First-principles data

* Fe1 Mg2 O14 P4 Ru1 (110) (P1̄, triclinic): RPBE (remark: relaxed again to a volume 9% larger than its try's) adsorption energy of H by RPBE -0.35 eV
* Ca1 O2 V1 (101̄4) (R3̄m, rhombohedral): RPBE adsorption energy of H by RPBE -0.21 eV
* Co1 Na1 Ni2 O4 (001) (P2₁/m, monoclinic): RPBE adsorption energy of H by RPBE 0.06 eV
* MnCo (Cmmm), (010) surface: RPBE adsorption energy of H by RPBE -0.30 eV
* Cu4 Mg1 P2 (101) (P4₂/mnm, tetragonal): RPBE adsorption energy of H by RPBE 0.11 eV, adsorption energy of CH3 by RPBE 0.72 eV, adsorption energy of H less that of CH3 by RPBE -0.61 eV
* famatinite-type Cu₃AsSe₄ (102): RPBE adsorption energy of H by RPBE -0.17 eV, adsorption energy of S by RPBE 0.42 eV, adsorption energy of H less that of S by RPBE -0.59 eV
* Ru4 Si5 Ti1 (001) (P4/mmm, tetragonal), slab: large: RPBE adsorption energy of H by RPBE -0.37 eV, adsorption energy of CO by RPBE -1.00 eV, adsorption energy of H less that of CO by RPBE 0.63 eV
* Co2 Sc1 Si2 Ti1 (101) (P2₁/m, monoclinic): RPBE adsorption energy of H by RPBE -0.86 eV, adsorption energy of NH2 by RPBE -1.00 eV, adsorption energy of H less that of NH2 by RPBE 0.13 eV
* Ac1 As1 O1 Rh1 (102) (P4/nmm, tetragonal): RPBE adsorption energy of H by RPBE 0.00 eV
* Hf6 N8 Ti1 (212) (P1̄, triclinic): RPBE adsorption energy of H by RPBE -0.09 eV
* Zn4NiS5 (I-4), (210) surface: RPBE (remark: relaxed again into space group C2) adsorption energy of H by RPBE 0.11 eV
* ordered In₀.₅Al₀.₅Bi (I4̄2d, tetragonal): RPBE (remark: relaxed again to a volume 9% larger than its try's) adsorption energy of H by RPBE 0.48 eV
* Ga3 Ni4 Pb1 Zn1 (001) (P4/nmm, tetragonal), slab: large: RPBE (remark: relaxed again to a volume 9% larger than its try's) adsorption energy of H by RPBE 0.37 eV
* Mn2RuCu (P4/mmm), (001) surface, slab: large: RPBE adsorption energy of H by RPBE -0.36 eV, adsorption energy of N by RPBE -0.51 eV, adsorption energy of H less that of N by RPBE 0.14 eV
* Cu3 Ni12 V4 Zn1 (001) (P4mm, tetragonal): RPBE adsorption energy of H by RPBE -0.16 eV, adsorption energy of S by RPBE -1.45 eV, adsorption energy of H less that of S by RPBE 1.29 eV
* Hf2Ni2Pd3Pt (Cm), (001) surface, slab: large: RPBE adsorption energy of H by RPBE -0.57 eV, adsorption energy of CO by RPBE -1.14 eV, adsorption energy of H less that of CO by RPBE 0.58 eV
* Co3 Ge5 Pr2 (010) (Ibam, orthorhombic): RPBE adsorption energy of H by RPBE 0.00 eV
* Cu24AsSe9S2 (P1), (001) surface, slab: large: RPBE (remark: relaxed again to a volume 9% larger than its try's) adsorption energy of H by RPBE 0.67 eV, adsorption energy of CO by RPBE -0.42 eV, adsorption energy of H less that of CO by RPBE 1.09 eV
* N1 S2 Ti2 (0001) (P3̄m1, trigonal), slab: large: RPBE adsorption energy of H by RPBE 0.59 eV
* Cu3 S4 (100) (Fd3̄m, cubic), slab: large: RPBE adsorption energy of H by RPBE 0.01 eV
* Ni2 Pd1 Pt6 (0001) (P3̄1m, trigonal), slab: large: RPBE adsorption energy of H by RPBE -0.10 eV, adsorption energy of S by RPBE -0.77 eV, adsorption energy of H less that of S by RPBE 0.67 eV
* Ge1 W1 (001) (P4/nmm, tetragonal), slab: large: RPBE adsorption energy of H by RPBE -0.06 eV
* Ge3 Zr2 (Pmmn, orthorhombic), slab: large: RPBE (remark: +0.17 eV on another face) adsorption energy of H by RPBE -0.17 eV
* H1 Nd1 Ru1 Si1 (001) (P4/nmm, tetragonal): RPBE adsorption energy of H by RPBE -0.15 eV